DFT results

crystal; symmetry; system; theory; result; measured
3R-MoSe2; R3m; -; rev-vdW-DF2; conduction-band effective mass 0.59 mₑ; MoSe2 (P63/mmc): electron mass = 0.8 m_e (monolayer)
rhombohedral Co6Cu; R-3m; (11-20) surface, 4.9 Å thick layer; DFT-PBEsol; surface energy per unit area 2.7 J/m^2; -